Q: What does HSE06 ΔSCF on r2SCAN+rVV10 geometries give for a Si atom (in C3H9Si; bonded to 3 C, and to N of the surface) of reacted SiMe3Cl (split into C3H9Si (on N) and Cl (on Si)) on bare β-Si3N4(10-10) (coverage 0.76 per nm²) (remark: its lab check passed, but had no case like this; other products may be lower)?
A: The Si 2p3/2 core-level binding energy (CLBE, from the surface's pre-adsorption vacuum level, aligned to one measured peak) is 106.00 eV and the Si 2p3/2 BE shift from the substrate signal is -1.44 eV.

Q: What does HSE06 ΔSCF on r2SCAN+rVV10 geometries give for a surface Si atom (bonded to H and 2 Si, and to N of the adsorbate; 0.1 Å above the adsorbate-free surface's top heavy atom) beside intact adsorbed NH2 on Si(100)-(2×1), with one H on each dimer atom (coverage 0.85 per nm²) (remark: its lab check passed, but had no case like this; at best metastable, as a reacted form is lower; a bond of the surface opens)?
A: The Si 2p3/2 core-level binding energy (CLBE, from the surface's pre-adsorption vacuum level, aligned to one measured peak) is 104.61 eV and the Si 2p3/2 BE shift from the substrate signal is 0.69 eV.

Q: What does r2SCAN ΔSCF on r2SCAN+rVV10 geometries give for a Si atom (bonded to N and 3 C) of intact adsorbed SiMe3(NMe2) on fluorinated monoclinic HfO2(001), with 7.6 bridging F per nm² (coverage 0.95 per nm²) (remark: its lab check passed, but had no case like this; one of several forms of this termination; the surface is metastable, as it has a lower form)?
A: The Si 2p3/2 core-level binding energy (CLBE, from the surface's pre-adsorption vacuum level, aligned to one measured peak) is 106.33 eV.